Relaxed structures from a DFT study of these cases:
- the reaction Ga* + F* + HCOOH(g) → Ga(HCOO)* + HF(g) at a top Ga atom (originally bonded to 3 N and 3 F) on GaN(0001), with three F for every four top Ga atoms
- a top Ga atom (originally bonded to 3 N and 3 F) carrying 1 HCOO (the surface has 1 F fewer) on GaN(0001), with three F for every four top Ga atoms

They can include metastable forms and reference structures, such as a clean host or a free molecule. Learned potentials proposed many of the starting structures, and made any amorphous part.

A slab (CF11Ga64H13N64O2), relaxed in r2SCAN+rVV10 with the first 76 atoms held:
155
Lattice="12.7081 0 0 -6.3541 11.0056 0 0 0 30" pbc="T T F"
H 1.577 0.924 6
H 4.777 0.924 6
H 7.931 0.924 6
H 11.131 0.924 6
H 0 3.655 6
H 6.354 3.655 6
H -1.6 6.427 6
H 1.6 6.427 6
H 4.754 6.427 6
H 7.954 6.427 6
H -3.177 9.158 6
H 3.177 9.158 6
N 1.592 0.915 7.02
N 4.763 0.915 7.02
N 7.946 0.915 7.02
N 11.117 0.915 7.02
N 0 3.672 7.02
N 3.177 3.668 6.953
N 6.354 3.672 7.02
N 9.531 3.668 6.953
N -1.585 6.418 7.02
N 1.586 6.418 7.02
N 4.769 6.418 7.02
N 7.94 6.418 7.02
N -3.177 9.175 7.02
N 0 9.171 6.953
N 3.177 9.175 7.02
N 6.354 9.171 6.953
Ga 0 1.834 7.64
Ga 6.354 1.834 7.64
Ga 3.177 1.913 7.603
Ga 9.531 1.913 7.603
Ga -1.657 4.546 7.603
Ga 1.657 4.546 7.603
Ga 4.697 4.546 7.603
Ga 8.011 4.546 7.603
Ga -3.177 7.337 7.64
Ga 3.177 7.337 7.64
Ga 0 7.416 7.603
Ga 6.354 7.416 7.603
Ga -4.834 10.049 7.603
Ga -1.52 10.049 7.603
Ga 1.52 10.049 7.603
Ga 4.834 10.049 7.603
N 0 1.834 9.559
N 3.177 1.834 9.559
N 6.354 1.834 9.559
N 9.531 1.834 9.559
N -1.589 4.586 9.559
N 1.589 4.586 9.559
N 4.766 4.586 9.559
N 7.943 4.586 9.559
N -3.177 7.337 9.559
N 0 7.337 9.559
N 3.177 7.337 9.559
N 6.354 7.337 9.559
N -4.766 10.088 9.559
N -1.589 10.088 9.559
N 1.589 10.088 9.559
N 4.766 10.088 9.559
Ga 1.589 0.917 10.197
Ga 4.766 0.917 10.197
Ga 7.943 0.917 10.197
Ga 11.12 0.917 10.197
Ga 0 3.668 10.197
Ga 3.177 3.668 10.197
Ga 6.354 3.668 10.197
Ga 9.531 3.668 10.197
Ga -1.589 6.42 10.197
Ga 1.588 6.42 10.197
Ga 4.765 6.42 10.197
Ga 7.943 6.42 10.197
Ga -3.177 9.171 10.197
Ga 0 9.171 10.197
Ga 3.177 9.171 10.197
Ga 6.354 9.171 10.197
N 1.59 0.934 12.143
N 7.932 0.903 12.137
N 11.111 0.902 12.126
N -0.016 3.673 12.118
N 3.191 3.667 12.107
N 6.377 3.65 12.11
N 9.545 3.655 12.13
N 7.939 6.453 12.115
N -3.185 9.213 12.144
N -0.022 9.152 12.148
N 4.786 0.933 12.153
N -1.6 6.397 12.155
N 1.591 6.438 12.154
N 4.764 6.426 12.167
N 3.178 9.137 12.161
N 6.362 9.175 12.168
Ga -0.02 1.844 12.749
Ga 1.593 4.577 12.709
Ga 4.793 4.563 12.743
Ga 7.954 4.606 12.7
Ga -3.179 7.372 12.749
Ga 6.375 1.844 12.831
Ga 9.521 1.819 12.773
Ga 3.193 1.851 12.777
Ga -1.594 4.556 12.825
Ga -0.02 7.32 12.815
Ga 6.357 7.339 12.83
Ga -4.776 10.121 12.832
Ga -1.585 10.108 12.812
Ga 1.577 10.067 12.774
Ga 4.759 10.08 12.8
Ga 3.178 7.314 12.874
N 1.615 4.546 14.591
N 4.837 4.484 14.64
N 7.983 4.654 14.582
N 9.514 1.81 14.705
N -0.06 1.866 14.658
N 3.205 1.878 14.73
N -3.179 7.432 14.658
N 1.564 10.048 14.694
N 4.744 10.08 14.747
N 6.412 1.865 14.804
N -1.6 4.5 14.832
N -0.064 7.279 14.789
N 6.373 7.325 14.807
N -1.579 10.136 14.768
N -4.791 10.196 14.831
N 3.176 7.274 14.933
Ga 11.11 0.929 15.324
Ga 1.559 1.095 15.296
Ga 9.424 3.638 15.337
Ga 3.194 3.733 15.31
Ga -1.717 6.358 15.345
Ga 8.028 6.408 15.32
Ga 7.97 0.878 15.376
Ga 4.792 0.97 15.388
Ga 0.107 3.68 15.41
Ga 6.498 3.745 15.393
Ga 4.833 6.232 15.435
Ga 1.509 6.276 15.399
Ga -0.023 9.144 15.363
Ga -3.181 9.237 15.383
Ga 3.154 9.176 15.37
Ga 6.339 9.183 15.416
F 1.375 2.597 16.638
F -3.223 5.829 16.638
F 8.115 3.207 16.681
F 3.31 5.066 16.685
F 0.353 5.335 16.695
F 6.202 5.318 16.659
F 11.152 1.227 17.073
F 4.696 1.303 17.121
F -3.197 8.988 17.124
F 0.15 8.999 17.121
O 8.174 0.46 17.224
F 6.152 9.038 17.161
O 3.003 9.527 17.23
C 2.352 10.465 17.776
H 2.257 10.411 18.863

A slab (CF11Ga64H13N64O2), relaxed in r2SCAN+rVV10 with the first 76 atoms held:
155
Lattice="12.7081 0 0 -6.3541 11.0056 0 0 0 30" pbc="T T F"
H 1.577 0.924 6
H 4.777 0.924 6
H 7.931 0.924 6
H 11.131 0.924 6
H 0 3.655 6
H 6.354 3.655 6
H -1.6 6.427 6
H 1.6 6.427 6
H 4.754 6.427 6
H 7.954 6.427 6
H -3.177 9.158 6
H 3.177 9.158 6
N 1.592 0.915 7.02
N 4.763 0.915 7.02
N 7.946 0.915 7.02
N 11.117 0.915 7.02
N 0 3.672 7.02
N 3.177 3.668 6.953
N 6.354 3.672 7.02
N 9.531 3.668 6.953
N -1.585 6.418 7.02
N 1.586 6.418 7.02
N 4.769 6.418 7.02
N 7.94 6.418 7.02
N -3.177 9.175 7.02
N 0 9.171 6.953
N 3.177 9.175 7.02
N 6.354 9.171 6.953
Ga 0 1.834 7.64
Ga 6.354 1.834 7.64
Ga 3.177 1.913 7.603
Ga 9.531 1.913 7.603
Ga -1.657 4.546 7.603
Ga 1.657 4.546 7.603
Ga 4.697 4.546 7.603
Ga 8.011 4.546 7.603
Ga -3.177 7.337 7.64
Ga 3.177 7.337 7.64
Ga 0 7.416 7.603
Ga 6.354 7.416 7.603
Ga -4.834 10.049 7.603
Ga -1.52 10.049 7.603
Ga 1.52 10.049 7.603
Ga 4.834 10.049 7.603
N 0 1.834 9.559
N 3.177 1.834 9.559
N 6.354 1.834 9.559
N 9.531 1.834 9.559
N -1.589 4.586 9.559
N 1.589 4.586 9.559
N 4.766 4.586 9.559
N 7.943 4.586 9.559
N -3.177 7.337 9.559
N 0 7.337 9.559
N 3.177 7.337 9.559
N 6.354 7.337 9.559
N -4.766 10.088 9.559
N -1.589 10.088 9.559
N 1.589 10.088 9.559
N 4.766 10.088 9.559
Ga 1.589 0.917 10.197
Ga 4.766 0.917 10.197
Ga 7.943 0.917 10.197
Ga 11.12 0.917 10.197
Ga 0 3.668 10.197
Ga 3.177 3.668 10.197
Ga 6.354 3.668 10.197
Ga 9.531 3.668 10.197
Ga -1.589 6.42 10.197
Ga 1.588 6.42 10.197
Ga 4.765 6.42 10.197
Ga 7.943 6.42 10.197
Ga -3.177 9.171 10.197
Ga 0 9.171 10.197
Ga 3.177 9.171 10.197
Ga 6.354 9.171 10.197
N 1.592 0.922 12.106
N 11.116 0.9 12.132
N 0.019 3.668 12.143
N 3.196 3.699 12.116
N 9.562 3.651 12.147
N 1.593 6.434 12.145
N 7.968 6.394 12.116
N 4.756 6.451 12.119
N 3.167 9.186 12.137
N 6.354 9.185 12.119
N 4.781 0.907 12.154
N 7.915 0.935 12.159
N 6.34 3.657 12.16
N -1.586 6.402 12.167
N -3.201 9.156 12.161
N -0.029 9.164 12.15
Ga 0.001 1.818 12.749
Ga 3.179 1.856 12.709
Ga 6.381 7.341 12.697
Ga 9.534 1.814 12.795
Ga -1.564 4.564 12.832
Ga 1.614 4.596 12.777
Ga 4.766 4.633 12.78
Ga 7.959 4.555 12.759
Ga -3.177 7.315 12.816
Ga 0 7.333 12.818
Ga 3.174 7.364 12.8
Ga -4.79 10.113 12.791
Ga -1.621 10.076 12.82
Ga 1.564 10.089 12.774
Ga 4.77 10.073 12.803
Ga 6.335 1.84 12.87
N 3.174 1.907 14.59
N 6.437 7.329 14.581
N 0.001 1.786 14.661
N 9.539 1.778 14.74
N 7.979 4.509 14.677
N 1.652 4.603 14.725
N 4.75 4.729 14.721
N 3.179 7.395 14.75
N 1.539 10.085 14.695
N -4.843 10.176 14.731
N -1.508 4.516 14.831
N -3.193 7.28 14.786
N 0.007 7.323 14.776
N 4.789 10.044 14.754
N -1.684 10.06 14.794
N 6.305 1.854 14.934
Ga 11.155 0.877 15.334
Ga 0.148 3.572 15.297
Ga 7.884 6.332 15.3
Ga 4.84 6.58 15.33
Ga 4.6 0.924 15.394
Ga 7.945 0.887 15.371
Ga 1.66 1.017 15.368
Ga 9.554 3.611 15.375
Ga 3.245 3.665 15.357
Ga 6.293 3.799 15.411
Ga -1.571 6.386 15.421
Ga 1.621 6.429 15.376
Ga -3.35 9.146 15.372
Ga 6.376 9.065 15.405
Ga -0.047 9.17 15.367
Ga 3.161 9.219 15.373
F 1.375 2.697 16.626
F 6.593 5.432 16.629
F 3.161 0.368 16.668
F 4.438 3.063 16.717
F 5.149 7.984 16.67
F -4.732 8.517 16.672
F 11.417 0.82 17.088
F 9.219 3.568 17.106
F 1.96 6.184 17.096
F -0.073 9.394 17.125
O 8.172 0.586 17.233
F -1.674 6.436 17.174
O 2.909 9.601 17.223
C 2.312 10.563 17.777
H 2.229 10.512 18.866

A slab (CF11Ga64H13N64O2), relaxed in r2SCAN+rVV10 with the first 76 atoms held:
155
Lattice="12.7081 0 0 -6.3541 11.0056 0 0 0 30" pbc="T T F"
H 1.577 0.924 6
H 4.777 0.924 6
H 7.931 0.924 6
H 11.131 0.924 6
H 0 3.655 6
H 6.354 3.655 6
H -1.6 6.427 6
H 1.6 6.427 6
H 4.754 6.427 6
H 7.954 6.427 6
H -3.177 9.158 6
H 3.177 9.158 6
N 1.592 0.915 7.02
N 4.763 0.915 7.02
N 7.946 0.915 7.02
N 11.117 0.915 7.02
N 0 3.672 7.02
N 3.177 3.668 6.953
N 6.354 3.672 7.02
N 9.531 3.668 6.953
N -1.585 6.418 7.02
N 1.586 6.418 7.02
N 4.769 6.418 7.02
N 7.94 6.418 7.02
N -3.177 9.175 7.02
N 0 9.171 6.953
N 3.177 9.175 7.02
N 6.354 9.171 6.953
Ga 0 1.834 7.64
Ga 6.354 1.834 7.64
Ga 3.177 1.913 7.603
Ga 9.531 1.913 7.603
Ga -1.657 4.546 7.603
Ga 1.657 4.546 7.603
Ga 4.697 4.546 7.603
Ga 8.011 4.546 7.603
Ga -3.177 7.337 7.64
Ga 3.177 7.337 7.64
Ga 0 7.416 7.603
Ga 6.354 7.416 7.603
Ga -4.834 10.049 7.603
Ga -1.52 10.049 7.603
Ga 1.52 10.049 7.603
Ga 4.834 10.049 7.603
N 0 1.834 9.559
N 3.177 1.834 9.559
N 6.354 1.834 9.559
N 9.531 1.834 9.559
N -1.589 4.586 9.559
N 1.589 4.586 9.559
N 4.766 4.586 9.559
N 7.943 4.586 9.559
N -3.177 7.337 9.559
N 0 7.337 9.559
N 3.177 7.337 9.559
N 6.354 7.337 9.559
N -4.766 10.088 9.559
N -1.589 10.088 9.559
N 1.589 10.088 9.559
N 4.766 10.088 9.559
Ga 1.589 0.917 10.197
Ga 4.766 0.917 10.197
Ga 7.943 0.917 10.197
Ga 11.12 0.917 10.197
Ga 0 3.668 10.197
Ga 3.177 3.668 10.197
Ga 6.354 3.668 10.197
Ga 9.531 3.668 10.197
Ga -1.589 6.42 10.197
Ga 1.588 6.42 10.197
Ga 4.765 6.42 10.197
Ga 7.943 6.42 10.197
Ga -3.177 9.171 10.197
Ga 0 9.171 10.197
Ga 3.177 9.171 10.197
Ga 6.354 9.171 10.197
N 1.586 0.933 12.142
N 4.788 0.9 12.132
N 7.953 0.902 12.136
N 11.11 0.936 12.143
N -0.007 3.667 12.104
N 3.203 3.671 12.117
N 6.343 3.65 12.133
N 9.51 3.658 12.108
N 7.949 6.453 12.115
N 6.358 9.212 12.141
N -1.599 6.423 12.156
N 1.602 6.438 12.154
N 4.762 6.402 12.168
N -0.014 9.137 12.159
N 3.186 9.15 12.152
N -3.188 9.178 12.173
Ga 3.204 1.841 12.745
Ga -1.612 4.564 12.738
Ga 1.597 4.576 12.705
Ga 7.933 4.606 12.702
Ga 6.354 7.37 12.739
Ga 6.374 1.815 12.791
Ga 9.518 1.849 12.81
Ga -0.009 1.852 12.778
Ga 4.774 4.555 12.833
Ga -3.181 7.343 12.833
Ga -0.003 7.302 12.849
Ga -4.766 10.12 12.832
Ga -1.585 10.081 12.82
Ga 1.579 10.066 12.774
Ga 4.756 10.11 12.79
Ga 3.191 7.33 12.852
N -1.644 4.482 14.637
N 1.594 4.535 14.583
N 7.907 4.655 14.586
N 6.355 7.427 14.647
N 6.405 1.798 14.73
N -0.017 1.884 14.729
N 3.247 1.855 14.652
N 1.568 10.047 14.695
N 4.74 10.144 14.732
N 9.503 1.88 14.769
N 4.79 4.504 14.84
N -3.197 7.333 14.815
N -1.58 10.082 14.782
N -4.771 10.193 14.832
N -0.007 7.231 14.851
N 3.228 7.319 14.88
Ga 4.792 0.936 15.349
Ga 1.627 1.093 15.295
Ga 0.005 3.74 15.29
Ga 7.858 6.411 15.312
Ga 7.971 0.878 15.374
Ga 11.106 0.975 15.359
Ga 6.472 3.631 15.356
Ga 3.091 3.666 15.423
Ga 9.4 3.749 15.383
Ga -1.65 6.237 15.407
Ga 1.637 6.254 15.416
Ga 4.901 6.364 15.369
Ga -0.004 9.113 15.383
Ga -3.183 9.192 15.427
Ga 3.174 9.205 15.355
Ga 6.33 9.231 15.367
F 1.802 2.577 16.638
F 6.411 5.84 16.645
F 7.809 3.206 16.682
F -0.051 5.096 16.659
F -2.987 5.315 16.655
F 2.835 5.303 16.702
F 4.741 1.479 17.041
F 11.178 1.159 17.119
F 6.057 8.909 17.081
F 0.134 9.043 17.148
O 8.184 0.464 17.223
F -3.235 9.127 17.183
O 3.002 9.524 17.219
C 2.361 10.465 17.769
H 2.273 10.41 18.857
